DFT results

1. BaZrO3 (space group I4/mcm): HSE06 strong optical absorption onset E<sub>onset</sub> at 10 μm⁻¹ 5.414 eV, reflectivity R(λ = 589 nm) 13.23 %, RI at 589 nm 2.143, optical extinction coefficient at a wavelength of 589 nm 0.000, RI at 193 nm 2.772, optical extinction coefficient at a wavelength of 193 nm 0.583